Calculations on a surface In atom (bonded to 4 O, and to Cl of the adsorbate; 1.0 Å below the adsorbate-free surface's top heavy atom) beside intact adsorbed InCl3 on bare a-InGaZnO₄ surface (adsorbed at an areal density of 0.86/nm²) with HSE06 ΔSCF on r2SCAN+rVV10 geometries (remark: its lab check passed, but had no case like this; one small patch, and a learned potential made the glass; its calibration, in a metal, may not carry over) yield an In 3d5/2 binding energy (referenced to the vacuum level of the adsorbate-free surface, calibrated to one measured line) of 450.51 eV. With HSE06 ΔSCF on r2SCAN+rVV10 geometries, we obtain for an In atom (bonded to 3 Cl, and to O of the surface) of intact adsorbed InCl3 on amorphous SiO2 with 4.1 OH per nm² (coverage 0.69 per nm²) (remark: its lab check passed, but had no case like this; one small patch, and a learned potential made the glass; the surface is metastable, as it has a lower form; its calibration, in a metal, may not carry over) an In 3d5/2 binding energy (referenced to the vacuum level of the adsorbate-free surface, calibrated to one measured line) of 451.79 eV. Calculations on an In atom (bonded to 3 C and N) of gaseous (3-dimethylaminopropyl)dimethylindium (InMe2(dmp)) (gas phase, single molecule) with HSE06 ΔSCF on r2SCAN+rVV10 geometries (remark: its lab check passed, but lacked some of these elements; its calibration, in a metal, may not carry over) yield an EB(In 3d5/2) (E_vac = 0, calibrated to one experimental line) of 449.16 eV. Calculations on an In atom (bonded to 3 N of the surface) of reacted InMe3 (split into In (on N) and 3 × CH3 (on Si)) on clean β-Si₃N₄(0001) surface (adsorbed at an areal density of 0.67/nm²) with PBEsol ΔSCF on r2SCAN+rVV10 geometries (remark: its lab check passed, but had no case like this; the surface is metastable, as it has a lower form; its calibration, in a metal, may not carry over; other products may be lower) yield an In 3d5/2 binding energy (referenced to the vacuum level of the adsorbate-free surface, calibrated to one measured line) of 450.93 eV. With HSE06 ΔSCF on r2SCAN+rVV10 geometries, we obtain for an In atom (in CH4InO; bonded to O and C, and to 2 O of the surface) of the adsorbed product of the step O-InMe2* + H2O → O-InMe(OH)* + CH4 (earlier: InMe3 binds at O-H and loses Me as CH4) on ZnO(0001) (wurtzite, hydroxylated, 5.6 bridging OH/nm²) (adsorbed at an areal density of 0.92/nm²) (remark: its lab check passed, but had no case like this; the slab has an unscreened polarization field; the slab's own field lowers the top's lines by roughly 0.2 eV against the substrate's; its calibration, in a metal, may not carry over; the product may have lower forms) an In 3d5/2 binding energy (referenced to the vacuum level of the adsorbate-free surface, calibrated to one measured line) of 447.88 eV. With r2SCAN ΔSCF on r2SCAN+rVV10 geometries, we obtain for a surface In atom (bonded to 6 O; 1.1 Å below the surface's top heavy atom; one of 3 alike) of clean bixbyite In₂O₃(111) surface (remark: its calibration, in a metal, may not carry over) an EB(In 3d5/2) (E_vac = 0, calibrated to one experimental line) of 449.18 eV. Calculations on a surface In atom (bonded to 3 P, and to O of the adsorbate; 0.5 Å below the adsorbate-free surface's top heavy atom) beside intact adsorbed MeOH on bare InP(110) (coverage 0.68 per nm²) with HSE06 ΔSCF on r2SCAN+rVV10 geometries (remark: its lab check passed, but had no case like this; its calibration, in a metal, may not carry over) yield an In 3d5/2 binding energy (referenced to the vacuum level of the adsorbate-free surface, calibrated to one measured line) of 449.31 eV. Calculations on an In atom (in C2H6In; bonded to 2 C, and to 3 Ru of the surface) of the adsorbed product of the step InMe3 → InMe2* + Me* on bare Ru(0001) (coverage 0.99 per nm²) with RPBE ΔSCF on r2SCAN+rVV10 geometries (remark: its lab check passed, but had no case like this; its calibration, in a metal, may not carry over; the product may have lower forms) yield a BE(In 3d5/2) relative to the Fermi edge with single-line experimental calibration of 443.46 eV. With r2SCAN ΔSCF on r2SCAN+rVV10 geometries, we obtain for a surface In atom (bonded to 3 As; 0.7 Å below the surface's top heavy atom; one of 3 alike) of clean In₀.₅Ga₀.₅As(110) surface (remark: its lab check passed, but had no case like this; the alloy is an ordered stand-in; its calibration, in a metal, may not carry over) an EB(In 3d5/2) (E_vac = 0, calibrated to one experimental line) of 449.34 eV. With PBEsol ΔSCF on r2SCAN+rVV10 geometries, we obtain for an In atom (in CH3In; bonded to C, and to 2 Ru and 2 Al of the surface) of reacted InMe3 (split into CH3In (on Al and Ru) and 2 × CH3 (on Al and Ru)) on clean RuAl(110) surface (adsorbed at an areal density of 1.00/nm²) (remark: its lab check passed, but had no case like this; its calibration, in a metal, may not carry over; other products may be lower) a BE(In 3d5/2) relative to the Fermi edge with single-line experimental calibration of 443.81 eV. With r2SCAN ΔSCF on r2SCAN+rVV10 geometries, we obtain for an In atom (in C2H6In; bonded to 2 C, and to Cl of the surface) of reacted InMe3 (split into C2H6ClIn (with Cl from the slab, with no bond to the surface) and CH3 (on Si)) on silicon (100) surface in the 2×1 reconstruction with one chlorine atom bonded to each dimer atom (adsorbed at an areal density of 0.85/nm²) (remark: its lab check passed, but had no case like this; its calibration, in a metal, may not carry over; other products may be lower) an In 3d5/2 binding energy (referenced to the vacuum level of the adsorbate-free surface, calibrated to one measured line) of 450.40 eV. With PBEsol ΔSCF on r2SCAN+rVV10 geometries, we obtain for an In atom (bonded to 3 C, and to N of the surface) of intact adsorbed InMe3 on clean TiN(100) surface (adsorbed at an areal density of 0.86/nm²) (remark: its lab check passed, but had no case like this; its calibration, in a metal, may not carry over; the hole is probably overscreened in this small cell) a BE(In 3d5/2) relative to the Fermi edge with single-line experimental calibration of 444.86 eV. With PBEsol ΔSCF on r2SCAN+rVV10 geometries, we obtain for an In atom (in C2H6In; bonded to 2 C, and to 2 O of the surface) of reacted InMe3 (split into C2H6In (on O) and CH3 (on Al)) on OH-terminated amorphous Al₂O₃ (7.2 OH nm⁻²) (adsorbed at an areal density of 0.90/nm²) (remark: its lab check passed, but had no case like this; one small patch, and a learned potential made the glass; the surface is metastable, as it has a lower form; its calibration, in a metal, may not carry over; other products may be lower) an In 3d5/2 binding energy (referenced to the vacuum level of the adsorbate-free surface, calibrated to one measured line) of 449.64 eV. Calculations on an In atom (in C2H6In; bonded to 2 C, and to As of the surface) of reacted InMe3 (split into C2H6In (on As) and CH3 (on Ga)) on clean GaAs(110) surface (adsorbed at an areal density of 0.74/nm²) with PBEsol ΔSCF on r2SCAN+rVV10 geometries (remark: its lab check passed, but had no case like this; its calibration, in a metal, may not carry over; other products may be lower) yield an In 3d5/2 binding energy (referenced to the vacuum level of the adsorbate-free surface, calibrated to one measured line) of 449.60 eV. Calculations on an In atom (bonded to 4 Mo of the surface) of reacted InCl3 (split into In (on Mo) and 3 × Cl (on Mo)) on clean Mo(110) (adsorbed at an areal density of 0.89/nm²) with RPBE ΔSCF on r2SCAN+rVV10 geometries (remark: its lab check passed, but had no case like this; its calibration, in a metal, may not carry over; other products may be lower) yield a BE(In 3d5/2) relative to the Fermi edge with single-line experimental calibration of 443.31 eV. Calculations on an In atom (in C2H6In; bonded to 2 C, and to 3 Ir of the surface) of the adsorbed product of the step InMe3 → InMe2* + Me* on clean Ir(111) (adsorbed at an areal density of 0.98/nm²) with RPBE ΔSCF on r2SCAN+rVV10 geometries (remark: its lab check passed, but had no case like this; its calibration, in a metal, may not carry over; the product may have lower forms) yield a BE(In 3d5/2) relative to the Fermi edge with single-line experimental calibration of 443.44 eV.